DFT results

Compound  System  Functional  Remark  Result
a-In–Ga–Zn–O with cation ratio In:Ga:Zn = 1:2:1  Ga atom (bonded to 4 O at 1.83 to 1.91 Å) (the lower in coupling of 2 such), no defects, quench #3  LAK on r2SCAN geometries  such values missed their lab check; a learned potential made the glass  NQCC C_Q for Ga-71 19.2 MHz
a-In–Ga–Zn–O with cation ratio In:Ga:Zn = 1:3:2  Ga atom (neighbours O at 1.84, 1.85 and 1.90 Å; H at 1.53 Å; nearest metal Ga at 2.83 Å; 1.53 Å from the defect) at an O vacancy holding one H (charge -1; as H on metal; the missing O was bonded to 3 Ga; nearest metals Ga at 1.6 Å, Ga at 1.8 Å, Ga at 2.1 Å, Ga at 3.4 Å and Ga at 3.6 Å)  r²SCAN  such values missed their lab check; a learned potential made the glass; metals trap two of the electrons, and in HSE06 such forms are almost never as stable as charge +1  NQCC C_Q for Ga-71 -29.7 MHz; EFG asymmetry parameter η 0.70
a-InGaZnO4 (cooling rate 270 K/ps)  Ga atom (neighbours O at 1.81, 1.83 and 1.84 Å; H at 1.62 Å; nearest metal Zn at 3.03 Å; 1.62 Å from the defect) at an O vacancy holding one H (charge +1; as H on metal; the missing O was bonded to 1 In, 1 Ga and 2 Zn; nearest metals Ga at 1.9 Å, Zn at 2.0 Å, In at 2.1 Å, Zn at 2.6 Å and Ga at 3.5 Å)  HSE06 on r2SCAN geometries  such values missed their lab check; a learned potential made the glass  NQCC C_Q for Ga-71 -7.7 MHz; EFG asymmetry parameter η 0.76
amorphous Ga2O3  Ga atom (bonded to 6 O; to 5 O without the defect; 3.68 Å from the defect) at an O vacancy (charge +2; the missing O was bonded to 3 Ga; nearest metals Ga at 1.7 Å, Ga at 2.0 Å, Ga at 2.0 Å, Ga at 3.0 Å and Ga at 3.5 Å)  HSE06 on r2SCAN geometries  such values missed their lab check; a learned potential made the glass; includes a lasting rearrangement of the glass  NQCC C_Q for Ga-71 -24.7 MHz
a-In–Ga–Zn–O with cation ratio In:Ga:Zn = 1:1:4  Ga atom (bonded to 4 O; 3.94 Å from the defect) at an O vacancy (charge +2; the missing O was bonded to 1 In, 1 Ga and 1 Zn; nearest metals In at 2.2 Å, Zn at 2.3 Å, Ga at 2.8 Å, Zn at 3.1 Å and Zn at 3.4 Å)  LAK on r2SCAN geometries  such values missed their lab check; a learned potential made the glass  NQCC C_Q for Ga-71 -18.1 MHz
amorphous In-Ga-Zn oxide (In:Ga:Zn = 2:2:1)  Ga atom (bonded to 4 O; 3.98 Å from the defect) at interstitial H (charge +1; as a hydroxyl; nearest metals Ga at 2.4 Å, In at 2.5 Å, Zn at 2.8 Å, Ga at 2.9 Å and In at 3.4 Å)  r²SCAN  such values missed their lab check; a learned potential made the glass  NQCC C_Q for Ga-71 -19.0 MHz; EFG asymmetry parameter η 0.74
a-In–Ga–Zn–O with cation ratio In:Ga:Zn = 4:1:1  Ga atom (bonded to 5 O at 1.88 to 2.00 Å), no defects, quench #2  r2SCAN with semicore states  such values missed their lab check; a learned potential made the glass  NQCC C_Q for Ga-71 8.1 MHz
amorphous oxide of Ga and Zn in the atomic ratio 5:1  Ga atom (bonded to 4 O; 3.52 Å from the defect) at an O vacancy holding one H (charge +1; as H on metal; the missing O was bonded to 3 Ga; nearest metals Ga at 1.8 Å, Ga at 2.2 Å, Ga at 2.4 Å, Ga at 3.3 Å and Ga at 3.5 Å)  HSE06 on r2SCAN geometries  such values missed their lab check; a learned potential made the glass  NQCC C_Q for Ga-71 12.2 MHz
amorphous Ga-Zn oxide (Ga:Zn = 1:1)  Ga atom (bonded to 3 O; to 4 O without the defect; 2.52 Å from the defect) at an O vacancy (charge +2; the missing O was bonded to 2 Ga and 2 Zn; nearest metals Ga at 2.5 Å, Zn at 2.6 Å, Zn at 3.0 Å, Ga at 3.1 Å and Zn at 3.1 Å)  HSE06 on r2SCAN geometries  such values missed their lab check; a learned potential made the glass  NQCC C_Q for Ga-71 63.9 MHz
amorphous In-Ga oxide (In:Ga = 3:1)  Ga atom (bonded to 4 O; 3.18 Å from the defect) at interstitial H (charge -1; as H on metal; nearest metals In at 1.9 Å, In at 2.0 Å, Ga at 2.8 Å, Ga at 3.2 Å and In at 3.4 Å)  HSE06 on r2SCAN geometries  such values missed their lab check; a learned potential made the glass; usually not the lowest form at this charge; the sign means little, as η is near 1  NQCC C_Q for Ga-71 -18.5 MHz
amorphous In-Ga oxide (In:Ga = 1:1)  Ga atom (neighbours O at 1.90, 1.92, 1.94 and 1.97 Å; H at 1.68 Å; nearest metal Ga at 3.11 Å; 1.68 Å from the defect) at an O vacancy holding two H (charge 0; as two H on metals; the missing O was bonded to 1 In and 2 Ga; nearest metals Ga at 1.8 Å, In at 2.1 Å, Ga at 2.9 Å, Ga at 3.0 Å and Ga at 3.3 Å)  HSE06 on r2SCAN geometries  such values missed their lab check; a learned potential made the glass; includes a lasting rearrangement of the glass  NQCC C_Q for Ga-71 23.8 MHz; EFG asymmetry parameter η 0.58
amorphous In-Ga-Zn oxide (In:Ga:Zn = 2:1:1)  Ga atom (bonded to 4 O; 3.89 Å from the defect) at an O vacancy (charge 0; the missing O was bonded to 2 In, 1 Ga and 1 Zn; nearest metals Ga at 1.7 Å, In at 2.0 Å, In at 2.2 Å, Zn at 2.2 Å and Zn at 3.1 Å)  HSE06 on r2SCAN geometries  such values missed their lab check; a learned potential made the glass; it may ionize in a larger cell  NQCC C_Q for Ga-71 -20.5 MHz
a-In–Ga–Zn–O with cation ratio In:Ga:Zn = 3:2:1  Ga atom (bonded to 4 O; 3.75 Å from the defect) at an O vacancy holding two H (charge +2; as one H on metal and a hydroxyl; the missing O was bonded to 2 In and 1 Zn; nearest metals In at 1.9 Å, Zn at 2.3 Å, In at 2.6 Å, Ga at 2.9 Å and Ga at 3.3 Å)  HSE06 on r2SCAN geometries  such values missed their lab check; a learned potential made the glass  NQCC C_Q for Ga-71 30.2 MHz
a-In–Ga–Zn–O with cation ratio In:Ga:Zn = 5:1:3  Ga atom (bonded to 5 O; 2.99 Å from the defect) at interstitial H (charge +1; as a hydroxyl; nearest metals Zn at 2.6 Å, In at 2.8 Å, Zn at 2.8 Å, In at 2.9 Å and Ga at 3.0 Å)  r²SCAN  such values missed their lab check; a learned potential made the glass; includes a lasting rearrangement of the glass  NQCC C_Q for Ga-71 15.9 MHz; EFG asymmetry parameter η 0.85
a-In–Ga–Zn–O with cation ratio In:Ga:Zn = 2:3:1  Ga atom (bonded to 5 O at 1.88 to 2.08 Å), no defects, quench #1  r²SCAN  such values missed their lab check; a learned potential made the glass  NQCC C_Q for Ga-71 16.2 MHz; EFG asymmetry parameter η 0.45
amorphous oxide of Ga and Zn in the atomic ratio 1:2  Ga atom (bonded to 4 O; 2.86 Å from the defect) at an O vacancy (charge +2; the missing O was bonded to 1 Ga and 2 Zn; nearest metals Zn at 2.5 Å, Zn at 2.5 Å, Ga at 2.9 Å, Ga at 3.1 Å and Ga at 3.4 Å)  LAK on r2SCAN geometries  such values missed their lab check; a learned potential made the glass; includes a lasting rearrangement of the glass  NQCC C_Q for Ga-71 -33.3 MHz
amorphous oxide of Ga and Zn in the atomic ratio 2:1  Ga atom (bonded to 4 O; 3.52 Å from the defect) at an O vacancy holding one H (charge +1; as H on metal; the missing O was bonded to 2 Ga and 1 Zn; nearest metals Ga at 1.8 Å, Zn at 2.0 Å, Ga at 2.5 Å, Zn at 3.1 Å and Ga at 3.3 Å)  HSE06 on r2SCAN geometries  such values missed their lab check; a learned potential made the glass  NQCC C_Q for Ga-71 19.1 MHz
amorphous oxide of In and Ga in the atomic ratio 2:1  Ga atom (bonded to 5 O; 3.88 Å from the defect) at an O vacancy holding two H (charge 0; as two H on metals; the missing O was bonded to 4 In; nearest metals In at 2.1 Å, In at 2.2 Å, In at 2.6 Å, In at 2.6 Å and In at 3.5 Å)  LAK on r2SCAN geometries  such values missed their lab check; a learned potential made the glass  NQCC C_Q for Ga-71 6.4 MHz